DFT (r2SCAN) predicts that the Al_Co substitution at the CSL Σ5 (310)[001] symmetric tilt boundary in CaF2-structured CoSi$_{2}$ (A = 0.89 nm² per solute) (remark: not checked against measurements) has a ΔE$_{seg}$ for the lowest-energy segregation site, bulk CoSi$_{2}$ substitutional reference (negative = attractive) of -2.25 eV.